Compound	Space group	Case	Method	Remark	Surface energy [J/m2]
orthorhombic SmNiH4	Cmcm, #63	(010) surface plane, non-spin-polarized	r2SCAN	-	0.76
ScNb4B6P2	P-6m2	(20-25) surface	r2SCAN	-	2.60
trigonal Y4Tc6RuRh	P-3m1, #164	(10-11) surface plane	r2SCAN	-	2.09
monoclinic Ba2Sn3O8	C2/m, #12	(31-1) surface plane	r2SCAN	-	0.73
cubic Ba4HfAs4	P-43n, #218	(210) surface plane	r²SCAN+rVV10	may be polar	0.79
cubic Sr2HgGe	Fm-3m, #225	(331) surface plane	r2SCAN	-	0.63
hexagonal NH4Ga3F9	P63mc, #186	(11-21) surface plane	PBEsol	perhaps lowered by a distortion	0.06
orthorhombic HfSnO4	Pmmm, #47	(111) surface plane	r2SCAN	-	1.66
Sc5SiTe5	C2/m	(101) surface	r²SCAN+rVV10	-	0.64
tetragonal BeInAlSiAs4	I-4, #82	(001) surface plane	r²SCAN+rVV10	may be polar	1.26
Ti2WRe	Fm-3m	(100) surface	PBEsol	-	2.81
rhombohedral La9Al5S21	R3, #146	(01-12) surface plane	r2SCAN	-	0.77
Pd2Pt	Pnma	(101) surface	r²SCAN+rVV10	-	2.11
Zn10Ni3O16	C2/m	(001) surface, no spin	r²SCAN+U	may be polar	1.43
triclinic ordered BaLaHf0.5Ti1.5O5N	P1, #1	(101) surface plane	r2SCAN	may be polar	1.13
hexagonal Ti4SiN3	P63/mmc, #194	(10-12) surface plane	r2SCAN	-	1.95
tetragonal GeBr2	P42/mnm, #136	(101) surface plane	r2SCAN	perhaps lowered by a distortion	0.05
LiGe	I41/amd	(116) surface	r2SCAN	-	0.56
orthorhombic Ti3Ru2OsP3	Amm2, #38	(140) surface plane	r²SCAN+rVV10	-	2.20
tetragonal ordered Hg0.4Cd0.4Zn0.2Te	I-4m2, #119	(100) surface plane	r²SCAN+rVV10	-	0.33
tetragonal La2ZnO2	I4/mmm, #139	(001) surface plane	r2SCAN	-	0.75
triclinic Ga3Si6P3N16	P1, #1	(101) surface plane	r2SCAN	may be polar	2.39
trigonal Sn3SbTe2	P-3m1, #164	(01-11) surface plane	r²SCAN+rVV10	-	0.43
cubic Cs2MgSnCl6	Fm-3m, #225	(210) surface plane	r2SCAN	perhaps lowered by a distortion	0.23
orthorhombic Bi2As	Imma, #74	(010) surface plane	r²SCAN+rVV10	-	0.37
tetragonal Ca2ScPt7P3	I-4m2, #119	(118) surface plane	r2SCAN	-	1.33
rhombohedral In2Al3BiSb4	R3m, #160	(0001) surface plane	r²SCAN+rVV10	may be polar	0.81
Cs2NiTe2	Cmmm	(110) surface, no spin	r²SCAN+rVV10	-	0.30
cubic GeIrTe	P213, #198	(210) surface plane	r²SCAN+rVV10	-	0.97
monoclinic Cs2HgSiTe4	C2/c, #15	(223) surface plane	r²SCAN+rVV10	perhaps lowered by a distortion	0.27
monoclinic ordered Cd0.375Zn0.625Br2	C2, #5	(100) surface plane	r2SCAN	-	0.14
rhombohedral NaAgIn2Se4	R-3m, #166	(11-23) surface plane	r²SCAN+rVV10	-	0.55